We ran BEEF-vdW on FeSi-type chromium monosilicide ([110] axis strained by -4.5%, remaining dimensions unchanged) and found that its DOS within ~0.2 eV of EF is 1.048 states/eV per atom, its energy relative to the unstrained structure is 32.31 meV/atom and its stress along the uniaxial loading direction (positive for tension) is -19.64 GPa.

When TiW2Al5 (P4/mmm) ([110] axis strained by +1%, remaining dimensions unchanged) is calculated with LAK, the DOS within ~0.2 eV of EF is 0.510 states/eV per atom.

When Zr6IrSb2 (P-62m) (+1.2% (0001) biaxial strain) is calculated with PBEsol, the DOS within ~0.2 eV of EF is 0.709 states/eV per atom, the energy relative to the unstrained structure is 4.175 meV/atom and the avg. in-plane stress (+ = tension) is 2.750 GPa.

We ran PBEsol on Ni3Fe (P63/mmc) and found that its DOS within ~0.2 eV of EF is 0.808 states/eV per atom, its spin polarization near EF is -60.08 %, its largest on-site spin moment is 2.768 μB, its MAE per atom (> 0 for easy axis) is 0.038 meV/atom, its magnetocrystalline anisotropy energy density (positive for an easy axis) is 0.569 MJ/m³ and its μ_orb of the most magnetic element is 0.053 μB. Experimentally, Ni3Fe (phase not stated) has an ordered moment of 2.91 μB (for Fe). Experimentally, Ni3Fe (Pm-3m) has a magnetic anisotropy constant of -0.0025 MJ/m³ (K1, slowly cooled, atomically ordered).

When In3S4 (Cmmm) ([010] axis strained uniaxially by -3%) is calculated with vdW-DF-cx, the DOS within ~0.2 eV of EF is 0.140 states/eV per atom and the stress along the uniaxial loading direction (positive for tension) is -3.647 GPa.

We ran TPSS on MgV3N (Pm-3m) (keeping the MgTi3N lattice) and found that its DOS within ~0.2 eV of EF is 1.065 states/eV per atom, its spin polarization near EF is 1.33 % and its largest on-site spin moment is 0.702 μB.

When AuSe (I4/m) is calculated with SCAN, the DOS within ~0.2 eV of EF is 0.264 states/eV per atom.

We ran LDA (VWN) on AuAg (I41/amd) (initial structure Fddd) and found that its DOS within ~0.2 eV of EF is 0.267 states/eV per atom, its avg. Fermi velocity vF is 11.97 10⁵ m/s and its structural energy difference relative to the I41/amd form is 0.000 meV/atom.

When Ti3NbCu2 (P4/mmm) is calculated with r²SCAN, the DOS within ~0.2 eV of EF is 1.415 states/eV per atom.

When Ni5TlP (P4/mmm) is calculated with r²SCAN+rVV10, the DOS within ~0.2 eV of EF is 0.229 states/eV per atom.

We ran optPBE-vdW on Sr2Cr2O5 (Pmmm) and found that its DOS within ~0.2 eV of EF is 0.620 states/eV per atom, its spin polarization near EF is 88.22 % and its largest on-site spin moment is 2.189 μB.

When Pd5CuAg4 (P4/mmm) (on the lattice of Pd5CuIn4) is calculated with r²SCAN (remark: doubtful), the DOS within ~0.2 eV of EF is 0.433 states/eV per atom.

When L21 Ni2CuSn ([110] axis strained uniaxially by +1%) is calculated with optB88-vdW, the DOS within ~0.2 eV of EF is 0.578 states/eV per atom, the avg. Fermi velocity vF is 5.875 10⁵ m/s, the energy relative to the unstrained structure is 0.122 meV/atom and the stress along the uniaxial loading direction (positive for tension) is 0.426 GPa.

We ran HSE06 on PdPt2NiGe2 (P3m1) and found that its DOS within ~0.2 eV of EF is 0.251 states/eV per atom.

When CsCl-type lanthanum phosphide is calculated with MS0, the DOS within ~0.2 eV of EF is 0.239 states/eV per atom and the avg. Fermi velocity vF is 4.028 10⁵ m/s.

When YNi (P63/mmc) is calculated with PBEsol, the DOS within ~0.2 eV of EF is 0.586 states/eV per atom.

When CuMoFe2Pt4 (P4/mmm) (+0.75% (001) biaxial strain) is calculated with r²SCAN, the DOS within ~0.2 eV of EF is 0.552 states/eV per atom, the spin polarization near EF is -21.67 %, the largest on-site spin moment is 3.285 μB, the energy relative to the unstrained structure is 1.613 meV/atom and the avg. in-plane stress (+ = tension) is 2.348 GPa.

We ran r²SCAN+rVV10+SOC on LuHgSn2 (P4/nmm) and found that its DOS within ~0.2 eV of EF is 0.421 states/eV per atom.

When Hf3Ta3Si4 (Amm2) is calculated with optB88-vdW, the DOS within ~0.2 eV of EF is 0.311 states/eV per atom.

When Zr2CuAsP (P3m1) (at 5 GPa) is calculated with HSE06, the DOS within ~0.2 eV of EF is 0.393 states/eV per atom.

We ran rSCAN on BaCuZn2 (Cmcm) and found that its DOS within ~0.2 eV of EF is 0.458 states/eV per atom.

When ε-dititanium nitride ([001] axis strained uniaxially by -4.5%) is calculated with OFR2, the DOS within ~0.2 eV of EF is 0.465 states/eV per atom, the energy relative to the unstrained structure is 35.13 meV/atom and the stress along the uniaxial loading direction (positive for tension) is -21.23 GPa.

When ordered PtGe0.4Si0.6 (P2/m) (at 4.5 GPa) is calculated with revTPSS, the DOS within ~0.2 eV of EF is 0.364 states/eV per atom.

When HfNb2Si2C5 (R3m) is calculated with HSE06, the DOS within ~0.2 eV of EF is 0.262 states/eV per atom.